{"compound": "BaMg₅Ge₂", "space_group": "Immm", "method": "DFT (r2SCAN)", "ΔEf [eV atom⁻¹]": -0.35}
{"compound": "CuGaZrTe₃", "space_group": "P2₁/m", "method": "r²SCAN+rVV10", "elastic stiffness C44 [GPa]": 18.3, "elastic stiffness C55 [GPa]": 21.9, "elastic stiffness C66 [GPa]": 34.1, "elastic stiffness C15 [GPa]": 0.1, "elastic stiffness C25 [GPa]": 0.9, "elastic stiffness C35 [GPa]": 7.1}
{"compound": "Na₃WF₈", "space_group": "C2/c", "method": "r²SCAN+U", "energy above the convex hull [meV/atom]": 0.0, "calculated density [g cm⁻³]": 4.62}
{"compound": "MnV₂SbO₈", "space_group": "Cmmm", "method": "r²SCAN+U", "magnetic moment per atom [μB/atom]": 0.50}
{"compound": "Sr₅V₃O₁₃", "space_group": "P6₃/m", "method": "DFT (r2SCAN)", "3d orbital population per V atom (occupied states)": 3.0, "normalized first moment of the occupied V 3d projected density of states about the VBM [eV]": -2.64, "2p orbital population per O atom (occupied states)": 5.0, "normalized first moment of the occupied O 2p projected density of states about the VBM [eV]": -1.50}
{"compound": "Sr₂Bi₂O₂Te₃", "space_group": "C2/m", "method": "r²SCAN+rVV10", "B/G ratio": 1.91, "vl [km/s]": 3.09, "shear sound velocity [km/s]": 1.72, "mean sound speed [km/s]": 1.91, "Debye temperature θD [K]": 188, "minimum phonon thermal conductivity [W m-1 K-1]": 0.39}
{"compound": "Ti₂MoC₂", "space_group": "C2/m", "method": "DFT (r2SCAN)", "R at λ = 450 nm [%]": 44, "R at λ = 550 nm [%]": 46, "R at λ = 633 nm [%]": 52, "R at λ = 650 nm [%]": 52}
{"compound": "LiYBe₂H₈", "space_group": "P3̄m1", "method": "r²SCAN shifted to the HSE06 gap", "direct optical absorption onset E_onset at 1 μm⁻¹ [eV]": 4.52, "calculated onset–gap separation (E_onset − E_gap) [eV]": 0.21, "direct optical absorption onset E_onset at 10 μm⁻¹ [eV]": 4.67, "α_direct at λ = 589 nm [per μm]": 0.00, "ideal solar cell efficiency for a 0.5 μm thick absorber with direct absorption only [%]": 0.0}
{"compound": "Cs₂PbF₆", "space_group": "P3̄m1", "method": "DFT (r2SCAN)", "cell volume per atom [Å³ per atom]": 19.9}
{"compound": "La₃Bi₂Sb", "space_group": "Immm", "method": "r²SCAN+rVV10", "imaginary part of the dielectric constant due to interband transitions at 0.5 eV": 5.5, "imaginary part of the dielectric constant due to interband transitions at 0.75 eV": 12, "imaginary part of the dielectric constant due to interband transitions at 1 eV": 12, "imaginary part of the dielectric constant due to interband transitions at 1.25 eV": 13, "imaginary part of the dielectric constant due to interband transitions at 1.5 eV": 12, "imaginary part of the dielectric constant due to interband transitions at 2 eV": 9.6}
{"compound": "AgCu₂NiCl₆", "space_group": "P1̄", "method": "r²SCAN+U", "4d orbital population per Ag atom (occupied states)": 9.8, "centre of gravity of the occupied Ag 4d states with respect to the Fermi energy [eV]": -2.21, "3d orbital population per Cu atom (occupied states)": 9.6, "centre of gravity of the occupied Cu 3d states with respect to the Fermi energy [eV]": -2.32, "3d orbital population per Ni atom (occupied states)": 8.3, "centre of gravity of the occupied Ni 3d states with respect to the Fermi energy [eV]": -4.02}
{"compound": "Ag₂Au₃Sn₂", "space_group": "C2/m", "method": "DFT (r2SCAN)", "width of the hyperbolic frequency range [eV]": 0.00, "average interband contribution to Im(ε) in the 800–2500 nm range": 50}
{"compound": "Ta₂VSe₂S₄", "space_group": "Cm", "method": "r²SCAN+rVV10", "absolute local spin moment on V including SOC [μB]": 1.45}
{"compound": "La2Zn6In", "space_group": "P-3m1", "method": "DFT (r2SCAN)", "cell volume per atom [Å³ per atom]": 20.4}
{"compound": "ordered ZrCuSiAs₀.₅P₀.₅", "space_group": "P4mm", "method": "DFT (r2SCAN)", "CIELAB lightness L*": 75, "colour parameter a*": -2, "b*": 3, "CIELAB chroma": 4}
{"compound": "SrZnSb₂", "space_group": "Pnma", "method": "r²SCAN+rVV10", "average Bader volume per Sr atom [Å³]": 20.1, "average Bader volume per Zn atom [Å³]": 16.9, "average Bader volume per Sb atom [Å³]": 36.7}